{"formula": "Ca5As3H", "sg": "P63/mcm", "case": "(0001) biaxial strain, ε = -1%", "xc": "PBEsol", "atomic volume [A^3/atom]": 21.8}
{"formula": "Ga4As2N3Sb3", "sg": "Cm", "xc": "PET-MAD-S 1.6 (machine-learned potential)", "atomic volume [A^3/atom]": 20.0}
{"formula": "TaWCN", "sg": "Pmm2", "case": "(001) biaxial strain, ε = +1%", "xc": "MACE-MPA-0 (machine-learned potential)", "atomic volume [A^3/atom]": 10.7}
{"formula": "MnNiAs2", "sg": "P-3m1", "case": "(0001) biaxial strain, ε = -2.4%", "xc": "MACE-MPA-0 (machine-learned potential)", "remark": "not the ground state", "atomic volume [A^3/atom]": 15.2}